wurtzite Al0.75Sc0.25N with O on 6.25% of the anion sites and compensating vacancies on 2.08% of the cation sites, stress-free, one quasi-random Al35Sc12N45O3 cell, single domain by DFT (r2SCAN) (remark: not checked against measurements) => piezoelectric constant e33 1.97 C/m², piezoelectric constant e31 -0.64 C/m², piezoelectric constant e15 -0.25 C/m², piezoelectric constant e31,f of a clamped film -1.56 C/m²